r²SCAN+rVV10 gives K5BrCl4 (space group R-3m) an electron effective mass of 0.44 m_0.